At the r2SCAN level, the (010) surface of CrB-type LaGa (space group Cmcm) (ending in La over Ga) shows an outward relaxation of surface La atoms relative to the slab center of -0.07 Å.
According to r2SCAN+U, the (010) surface of dilithium manganese silicate (Li2MnSiO4) (space group Pmn2_1, orthorhombic) (top layer Li2O2, then MnSiO) has an outward relaxation of surface O atoms relative to the slab center of -0.07 Å and an outward relaxation of surface Li atoms relative to the slab center of -0.17 Å.
At the r2SCAN level, the (001) surface of Ru2O5 (space group C2/c, monoclinic) (top layer O, then O) shows an outward relaxation of surface O atoms relative to the slab center of 0.11 Å.
According to r2SCAN, the (110) surface of YCu2O4 (space group I4_1/a, tetragonal) (top layer half a plane of Y, then O) has an outward relaxation of surface Y atoms relative to the slab center of -0.23 Å.
According to r2SCAN, the (100) surface of Zr2Sn (space group Pnma, orthorhombic) (top layer Zr, then Zr and Sn) has an outward relaxation of surface Zr atoms relative to the slab center of -0.16 Å.
At the r2SCAN+rVV10 level, the (111) surface of C16H20CoN14S2 (space group P-1) (ending in S (out of HNS) over CH, HN (out of HNS) and CH2) shows an outward relaxation of surface S atoms relative to the slab center of -0.54 Å.
According to r2SCAN, the (001) surface of V2CrGe (space group P4_2/mmc, tetragonal) (top layer half a plane of Cr, then V2Ge) has an outward relaxation of surface Cr atoms relative to the slab center of 0.00 Å.
At the r2SCAN+U level, the (1-20) surface of Ti8O15 (space group P-1, triclinic) (top layer half a plane of O, then O, O, half a plane of O and 2 O) shows an outward relaxation of surface O atoms relative to the slab center of -0.16 Å.